We ran rVV10 on CdSnSeTe in R3m and found that its mean atomic volume is 28.8 Å^3/atom.
We ran SevenNet-0 (machine-learned potential) on NbTiSr₂O₆ in P4/mmm (biaxial ε_∥ = +1.5%, (001) plane) and found that its mean atomic volume is 13.3 Å^3/atom.
We ran RPBE on hafnium orthosilicate in R3̄m and found that its calculated band gap is 3.89 eV. Experiment gives HfSiO4 (amorphous) a band gap of 6.0 eV.
When Mo₄SSe₇ in Pm (under uniaxial strain of -1.2% in the [100] direction) is calculated with PBE+D3(BJ), the longest Se–neighbour distance in the first coordination sphere is 2.531 Å and the avg. transverse strain ε_T is 0.229 %.
We ran PET-OMat-S+D3(BJ) (machine-learned potential) on AgScI₄ in P2/m and found that its B_0 is 18 GPa.
We ran DFT-PBEsol on titanium monofluoride in P4₂/mmc (external pressure of 10 GPa) and found that its calculated band gap is 0.00 eV.
When PtMoSe4 in P2/m is calculated with r²SCAN+rVV10, the mean density of states in a window of roughly ±0.2 eV centred on E_F is 0.551 states/eV per atom.
We ran DFT-PBEsol on Co₂PAs in Pmc2₁ (biaxial ε_∥ = -1.2%, (001) plane) and found that its mean atomic volume is 11.9 Å^3/atom.
We ran DFT-PBEsol on GeSi₉ in R3m (under uniaxial strain of +1.6% in the [0001] direction) and found that its length of lattice vector a is 3.848 Å, its length of lattice vector c is 47.98 Å, its mass per unit volume is 2.634 g/cm³, its average nearest-neighbor distance is 2.365 Å, its minimum first-shell distance around Ge is 2.380 Å and its longest Ge–neighbour distance in the first coordination sphere is 2.423 Å.
When Ge2STe in Cm (-2.4% uniaxial strain along [100]) is calculated with DFT-HSE06, the calculated band gap is 0.90 eV.
We ran DFT-PBEsol on Pb5Sb in R32 and found that its mean density of states in a window of roughly ±0.2 eV centred on E_F is 0.519 states/eV per atom.
When MoLa₂N₂O₂ in P6̄m2 is calculated with DFT-PBEsol, the net spin moment is 0.15 μB/atom.